Calculated properties

When R-3m KYS2(10-14) on F-43m GaAs(110) is calculated with r²SCAN+rVV10 with HSE06 band edges, the VBO (KYS2 relative to GaAs) is -1.57 eV and the CBO (KYS2 relative to GaAs) is 0.380 eV.

We ran r²SCAN+rVV10 with HSE06 band edges on Pnna BiTaO4(010) on F-43m ZnS(110) and found that its VBO (BiTaO4 relative to ZnS) is -1.32 eV and its CBO (BiTaO4 relative to ZnS) is -0.507 eV.

When Fd-3m ScNi2(100) on P63/mmc InGaO3(10-12) is calculated with r²SCAN+rVV10, the minimum distance across the interface d_min is 1.96 Å and the interface dipole potential step ΔV is -2.16 eV.

When the SnSe(100) (Pnma)/tetragonal InGaAs2(100) [zincblende (110)] heterojunction is calculated with r²SCAN+rVV10 with HSE06 band edges, the VBO (SnSe relative to InGaAs2) is -0.203 eV and the CBO (SnSe relative to InGaAs2) is 0.221 eV.

When the orthorhombic RuP2(001)/4H SiC(10-10) heterojunction is calculated with r²SCAN+rVV10 with HSE06 band edges, the VBO (RuP2 relative to SiC) is 0.915 eV and the CBO (RuP2 relative to SiC) is -1.18 eV.

When the interface of β-(AlxGa1−x)2O3 (x = 0.25) with β-AlInxGa1−xO3 (x = 0.5) on a (−201) β-Ga2O3 substrate is calculated with a dielectric-dependent hybrid + spin-orbit coupling (remark: this method failed a lab check: barrier for holes), the VBO (β-Al0.5Ga1.5O3 relative to β-AlIn0.5Ga0.5O3) is -0.237 eV.

We ran r²SCAN+rVV10 with HSE06 band edges on C2/c CaGa4O7(110) on P-3m1 Ge2As2Te5(0001) and found that its VBO (CaGa4O7 relative to Ge2As2Te5) is -2.39 eV and its CBO (CaGa4O7 relative to Ge2As2Te5) is 1.64 eV.

We ran r²SCAN+rVV10 with HSE06 band edges on the tetragonal WO3(001)/cubic BN(110) heterojunction and found that its VBO (WO3 relative to BN) is -1.93 eV and its CBO (WO3 relative to BN) is -6.05 eV.

We ran a dielectric-dependent hybrid + spin-orbit coupling on the interface of β-Al0.25In0.5Ga1.25O3 with β-(InxGa1−x)2O3 (x = 0.125) on a (010) β-Ga2O3 substrate and found that its CBO (β-In0.25Ga1.75O3 relative to β-Al0.25In0.5Ga1.25O3) is 0.0941 eV, its calculated band gap of β-Al0.25In0.5Ga1.25O3 is 4.58 eV and its calculated band gap of β-In0.25Ga1.75O3 is 4.85 eV.

We ran r²SCAN+rVV10 with HSE06 band edges on tetragonal BaTiO3(100) covered by cubic ZrN(100) (remark: this method failed a lab check: a barrier's change between two metals on one substrate) and found that its Schottky barrier Φn is 0.0439 eV and its Schottky barrier Φp is 3.24 eV.

When the cubic ScF3(110)/cubic SrTiO3(100) heterojunction, lattice match 3 is calculated with r²SCAN+rVV10 with HSE06 band edges, the VBO (ScF3 relative to SrTiO3) is -3.19 eV and the CBO (ScF3 relative to SrTiO3) is 2.26 eV.

We ran r²SCAN+rVV10 with HSE06 band edges on the tetragonal AgIn5Se8(001)/tetragonal Cu2CdGeSe4(001) heterojunction and found that its VBO (AgIn5Se8 relative to Cu2CdGeSe4) is -1.05 eV and its CBO (AgIn5Se8 relative to Cu2CdGeSe4) is -0.699 eV.

When 1L-MoxW1−xTe2 (x = 0.25)/1L-WSe2 is calculated with HSE06 with r²SCAN's spin-orbit shift, the calculated band gap of WSe2 is 1.72 eV and the calculated band gap of Mo0.25W0.75Te2 is 1.22 eV.

We ran r²SCAN+rVV10 with HSE06 band edges on WS2 monolayer supported on Sn(100) (remark: this method failed a lab check: a barrier's change between two contacts, against spectra) and found that its Schottky barrier Φn is 0.624 eV and its Schottky barrier Φp is 1.44 eV.

We ran r²SCAN with HSE06 band edges on the ZrO2/BaMo interface (remark: a learned potential made the glass; doubtful) and found that its Schottky barrier Φp is 4.35 eV.

We ran r2SCAN on Mg2Ir5SiB2 [P4/mbm, No. 127] and found that its magnetic moment is 0.00 μB per atom.

When the interface between IrGe and In2AsP(001) is calculated with r2SCAN, the interfacial energy γ is 0.846 J/m2.

We ran r²SCAN+rVV10 on a rhombohedral TlBiS2(0001)/orthorhombic Cs2S(101) stack and found that its separation work is 0.523 J/m2, its minimum distance across the interface d_min is 2.66 Å and its interface dipole potential step ΔV is 1.77 eV.

We ran r²SCAN+rVV10 on P63/mcm Ta5N6(10-12) on P-6m2 WC(11-20) and found that its separation work is 3.45 J/m2, its minimum distance across the interface d_min is 2.09 Å and its CPD is -1.36 eV.

When a cubic ZrCoBi(110)/tetragonal MgF2(110) stack is calculated with r²SCAN+rVV10, the separation work is 0.516 J/m2, the minimum distance across the interface d_min is 2.28 Å and the interface dipole potential step ΔV is -0.0722 eV.

We ran r²SCAN+rVV10 with HSE06 band edges on the orthorhombic SrCO3(100)/rhombohedral Ba3V2O8(0001) heterojunction, lattice match 2 and found that its VBO (SrCO3 relative to Ba3V2O8) is -0.440 eV and its CBO (SrCO3 relative to Ba3V2O8) is 0.620 eV.

When an orthorhombic FeAl3Si2(110)/cubic RuAl(110) stack, lattice match 2 is calculated with r²SCAN+rVV10, the separation work is 3.67 J/m2, the minimum distance across the interface d_min is 2.34 Å and the CPD is -0.444 eV.

When a rhombohedral RhF3(10-14)/rhombohedral LaSb5O12(10-14) stack is calculated with r²SCAN+rVV10, the separation work is 1.61 J/m2, the minimum distance across the interface d_min is 1.98 Å and the interface dipole potential step ΔV is 1.62 eV.

When a cubic Ag(100)/cubic BaSe(100) stack is calculated with r²SCAN+rVV10, the minimum distance across the interface d_min is 3.03 Å and the interface dipole potential step ΔV is 1.57 eV.